Computed values

[rev-vdW-DF2] BaAg₂GeSe₄ [#23], Sn_Ge defect, 1 in 4 (remark: doubtful: it includes the strain energy of another functional's geometry): substitutional energy = -0.1 eV